[r2SCAN+rVV10] polar orthorhombic (Pca21) HfO2 with Eu on 18.8% of the cation sites and compensating vacancies on 4.69% of the O sites, stress-free, one quasi-random Hf26Eu6O61 cell, single domain, axis 1 the long one and 3 along the polarization as counted from fluorite (remark: the polar phase is strongly distorted; a more distorted form of the stress-free polar phase is lower): unrelaxed-ion elastic constant C33 = 428 GPa